First-principles data

clean Mo(110) vs. a-Si₃N₄, σ(NH₂) = 4.3 nm⁻², σ(NH) = 4.3 nm⁻², initial uptake of tetrakis(dimethylamido)molybdenum after the inhibitor acetic acid (100 Pa; a full layer wherever it stays), under 10 Pa of precursor by transition-state theory on optB88-vdW//r²SCAN+rVV10 (no better than guessing on published processes) (remark: r2SCAN+rVV10 missed its lab check on sticking probabilities; first steps on ideal surfaces, not a film's selectivity; one patch of a glass that a learned potential made; the limits are for a further step that takes 1 s or no time; the reference surface relaxed to a lower form; the slab has a lower form; this approach missed its lab check on selectivity; uptake on Si3N4 may be too low) -> lower limit of log10 r_uptake(Mo(110)) − log10 r_uptake(Si₃N₄) at 150 °C 11.7, upper limit of the common logarithm of the uptake rate on Mo(110) divided by that on Si₃N₄, 150 °C 19.3